Simulation summary

* Rh(CH2CHCH2)(CO)2* dissociation into Rh(CH2CHCH2)(CO)* and CO* on Rh(100): RPBE//rev-vdW-DF2 (remark: it probably has a faster way to split) ETS − EIS, with the adsorbed reactant as initial state 0.08 eV, ETS relative to the gas-phase reactant -1.64 eV
* amorphous In-Ga-Zn-O (In:Ga:Zn = 2:1:2), O atom (bonded to 2 In, 1 Ga and 1 Zn at 1.98 to 2.27 Å), defect-free, quenched sample 7: r2SCAN with semicore states (remark: such values missed their lab check; a learned potential made the glass) ¹⁷O C_Q -2.19 MHz
* CoSi (P213), randomly placed B atoms on Si sites, 6.2 per 100 lattice sites, or 12% of the Si sites, begun with parallel moments: DFT-PBEsol N(EF) 0.58 states/(eV atom)
* amorphous In-Ga oxide (In:Ga = 1:5), O atom (bonded to 1 In and 2 Ga; 2.78 Å from the defect) at interstitial H (charge -1; as H on metal; nearest metals Ga at 1.5 Å, Ga at 2.3 Å, Ga at 2.9 Å, Ga at 3.3 Å and In at 3.4 Å): DFT-r2SCAN (remark: such values missed their lab check; a learned potential made the glass; usually not the lowest form at this charge) ¹⁷O C_Q 5.03 MHz, electric field gradient asymmetry parameter 0.32
* gaseous Hf(NMe2)3(SMe)⁻, doublet, anion of: tris(dimethylamido)(methanethiolato)hafnium: ωB97X-D3(BJ) (remark: the ion is at best metastable) center-to-ligand d_min(Hf–N) 2.086 Å, maximum Hf–N distance (central atom to ligand) 2.104 Å, r(Hf-S) 2.510 Å, minimum bond angle θ(N–Hf–N) 99 deg, maximum N-Hf-N angle 112 deg, minimum N-Hf-S angle 95 deg
* GaEt3 adsorbed on fluorinated rutile SnO2(110), with 4.7 terminal F and 4.7 bridging F per nm², coverage 0.78 per nm², intact: r2SCAN+rVV10 (remark: the gap nearly closes, so it's sensitive to the cell and method; at best metastable, as a reacted form is lower in r2SCAN+rVV10) Ec^nl contribution to E_ads -0.47 eV
* wurtzite AlN (P63mc), Sc–H complex (Sc(Al)–H(i)), charge 0, spin 1/2, about Cs symmetry, nucleus: Al with 4 N at 1.87 to 1.89 Å, 3.98 Å from the atom with the most spin: DD-PBE0 on HSE06 geometries (remark: this charge is never the stable one; the isotropic part lacks core polarization) isotropic hyperfine parameter a for ²⁷Al 25.2 MHz, b(²⁷Al) = (A∥ − A_iso)/2 2.59 MHz
* amorphous In2O3, O atom (neighbours In at 2.06 Å (which has 5 O), In at 2.07 Å (5 O), In at 2.07 Å (6 O); 2.51 Å from the defect) at an O vacancy (charge 0; the missing O was bonded to 4 In; nearest metals In at 1.9 Å, In at 2.0 Å, In at 2.4 Å, In at 2.5 Å and In at 3.6 Å): LAK with a full core hole on r2SCAN geometries (remark: such values missed their lab check; a learned potential made the glass; it may ionize in a larger cell) O K-edge absorption onset shift relative to the same atom without the defect -0.10 eV, E_centroid(with defect) − E_centroid(without defect) for the same atom's O K-edge absorption -0.06 eV
* Ge4SeS3 (P-1), As on Ge's site, an ordered alloy, on the 2i site with 2 S + 1 Se neighbours at a mean 2.47 Å, with the pure elements as reservoirs: DFT-HSE06 (remark: not checked against measurements) midgap formation energy 0.92 eV, equilibrium charge state for a mid-gap Fermi level 1 e, defect formation energy ΔHD,q (q = +1, EF = EV) 0.10 eV, defect formation energy ΔHD,q (q = -1, EF = EV) 2.21 eV
* amorphous SiO2 presenting 1.4 free OH per nm², reaction Si(SCH3)* + CH3SH(g) → Si(SCH3)2* + H* (on O) at a top Si atom (originally bonded to 4 O), 1.45 nm² cell: r2SCAN+rVV10 (remark: not checked against measurements; a state may be metastable; another Si also takes a fifth neighbour, which the equation doesn't show; one patch of a glass that a learned potential made; the site is in a strained three-membered ring; the surface is metastable, as it has a lower form) energy of reaction for ligand uptake -0.22 eV
* clean 2×1-reconstructed Si(001) surface, band of the antisymmetric Si-C stretch of C bonded to four Si (mixed with the rock of SiH3 bonded to C; one mode per cell) at the reacting site after the step SiH4(g) → SiH3* + H* (at the two atoms of one dimer (bare Si and bare C)), 2.4 nm² cell: rev-vdW-DF2 (remark: another conformer than in r2SCAN+rVV10; the product may have lower forms) vibrational frequency in the harmonic approximation 698 1/cm
* heavily doped InGaZnO4 (R3m) in which 1.4×10²¹ rhenium atoms per cm³ replace 11.1% of the zinc atoms, crystal with Ga and Zn in separate layers, periodic array of neutral dopants, at the undoped r2SCAN lattice, site symmetry 1, no spin-orbit coupling: TASK on r2SCAN geometries (remark: not checked against measurements; another form is close in energy, and other methods may prefer it) doped-to-undoped band velocity ratio at the Fermi surface, corrected for supercell band folding 0.96, retained spectral weight (unfolded band, Fermi surface) 94 %, Re-projected weight of the band at EF 3.7 %, fraction of the band on the replaced host atom prior to doping, at the Fermi surface 0.8 %
* diamond(100)-(2×1), with one H on each dimer atom, after adsorbing 1.0 O per nm², reaction H2O(g) → O(surface) + H2(g), 1.01 nm² cell: RPBE//r2SCAN+rVV10 (remark: r2SCAN+rVV10 missed its lab check on metals; a rebuilt layer, which a real surface needn't reach) coverage-averaged reaction energy, 0 → this coverage 1.26 eV
* monoclinic ZrO2(-111) hydroxylated to 4.5 bridged OH groups/nm², surface O atom (bonded to 3 Zr, and to Zr of the adsorbate; 0.9 Å below the adsorbate-free surface's top heavy atom) beside the adsorbed product of the step O-H* + O-Zr(C5H5)(NMe2)2* → (O)2Zr(C5H5)(NMe2)* + HNMe2 (earlier: ZrCp(NMe2)3 binds at O-H and loses NMe2 as HNMe2), coverage 0.75 per nm²: r2SCAN+rVV10 (remark: the product may have lower forms) length of the shortest oxygen–zirconium bond 2.12 Å, longest O–Zr bond 2.39 Å, r(O_surf–Zr_ads) 2.53 Å
* dissociation of adsorbed CH3CH2CH2C into adsorbed CH3CH2CHC and H on Ni/Si-terminated NiSi(010) (b < a < c setting): harmonic transition-state theory on r2SCAN+rVV10//rev-vdW-DF2 (remark: the same calculation in rev-vdW-DF2 missed its lab check on barriers) log10 of the rate constant of the forward reaction in s⁻¹ at 200 °C 8.1, log10 of the rate constant of the forward reaction in s⁻¹ at 300 °C 8.9, log10 of the rate constant of the forward reaction in s⁻¹ at 400 °C 9.5, log10 of the site-normalized backward rate constant in s⁻¹ at unit coverages, 300 °C 5.2
* hydroxylated (0001) surface of α-Al2O3 with a bridging OH density of 15.3 nm⁻², Al atom (bonded to 3 O, and to O of the surface) of intact adsorbed Al(OMe)3, coverage 0.73 per nm²: r2SCAN ΔSCF on r2SCAN+rVV10 geometries (remark: its lab check passed, but had no case like this) binding energy offset of the aluminum 2p3/2 photoemission peak from the substrate's own peak 0.81 eV, initial-state component of the Al 2p3/2 binding energy shift with respect to the substrate line 0.31 eV, ΔBE_final(Al 2p3/2) vs. substrate peak 0.50 eV
* intermediate in the aqueous cleavage of the Si-Si bond of SiH(SiH3)2-SiH3 (a cluster model of silicon) by HF, 4 further explicit waters, etchant at 1 mol/L, associative path; at this point: adduct: ωB97M-V/SMD//B3LYP-D4 WBI of the Si–Si bond to the leaving group 0.81, IAO partial charge of the central Si 0.34 e, IAO charge on the leaving Si 0.19 e, Wiberg bond order (WBO) of the new silicon–fluorine bond 0.25
* HfF4(100), reaction Hf* + 4 F* + 4 CH3SH(g) → Hf vacancy + Hf(SCH3)4(g) + 4 HF(g) at a top Hf atom (originally bonded to 6 F), 1.52 nm² cell: r2SCAN+rVV10 (remark: this method missed its lab check on which materials etch) overall reaction energy, normalized per atom removed 7.27 eV
* freestanding (001)-oriented film of GeO2 in the α-PbO2 structure (Pbcn, 6 cation layers thick), indexed on a 4.3 × 5.3 × 4.8 Å cell, 2×1 cell, with 2 HF taken up on each face per 46 Å² cell: r2SCAN+rVV10 (remark: not checked against measurements) effective CN in cation plane 1, numbered from the surface inward and averaged over both faces 5.2, effective CN in cation plane 2, numbered from the surface inward and averaged over both faces 5.9, effective CN in cation plane 3, numbered from the surface inward and averaged over both faces 6.0
* the reaction AlH3(N(CH3)3)* → AlH3* + N(CH3)3* on Al/Ir-terminated IrAl(110) precovered with 15.6 Ir per nm², 1.02 nm² cell: harmonic transition-state theory on RPBE//rev-vdW-DF2 (remark: no saddle, and the path may rise further; may be too fast, as any rise to the separated fragments isn't counted) reactive sticking coefficient at 300 °C (log10) 0.0
* LaF3(0001), ligand transfer F* + CCl4 → Cl* + CFCl3, which hands Cl to a top La atom (originally bonded to 9 F), 1.33 nm² cell: transition-state theory on r2SCAN+rVV10 (remark: this method missed its lab check on barriers; a lower path may exist; other bonds change too) log10 of the reaction rate per free site (s⁻¹) from the gas at 1 Torr and 150 °C -11.7, log10 of the reaction rate per free site (s⁻¹) from the gas at 1 Torr and 250 °C -9.0, log10 of the reaction rate per free site (s⁻¹) from the gas at 1 Torr and 350 °C -7.1, log10 of the rate constant (s⁻¹) from the adsorbed state at 150 °C -6.7, log10 of the rate constant (s⁻¹) from the adsorbed state at 250 °C -2.9, log10 of the rate constant (s⁻¹) from the adsorbed state at 350 °C -0.3
* gaseous NMe3, name: trimethylamine: binary-encounter-Bethe (BEB) theory on G0W0 levels//ωB97X-D3(BJ) (remark: this method missed its lab check) maximum total electron-impact ionization cross section 11.7 Å²
* HfSi2 (Cmcm), free-standing 3.89 nm thick (010) film, 26 atomic layers, both faces Si-terminated and cut 2.10 Å above the next Hf layer, 300 K, current along [100]: PBEsol + non-self-consistent spin-orbit coupling on rescaled r2SCAN geometries (remark: not checked against measurements) ballistic-limit G/W (chemical potential shift Δμ = -0.2 eV) 17.0 G₀/nm, ballistic-limit G/W (chemical potential shift Δμ = -0.1 eV) 16.7 G₀/nm, ballistic-limit G/W (chemical potential shift Δμ = +0.1 eV) 17.6 G₀/nm, ballistic-limit G/W (chemical potential shift Δμ = +0.2 eV) 19.8 G₀/nm
* amorphous GaZnO_x (Ga/Zn = 5/1), Ga atom (bonded to 6 O; 3.69 Å from the defect) at interstitial H (charge -1; as a hydroxyl; nearest metals Ga at 2.4 Å, Ga at 2.5 Å, Ga at 2.6 Å, Ga at 3.1 Å and Ga at 3.2 Å): LAK on r2SCAN geometries (remark: such values missed their lab check; a learned potential made the glass; metals trap two of the electrons; includes a lasting rearrangement of the glass) gallium-71 quadrupolar coupling C_Q 20.0 MHz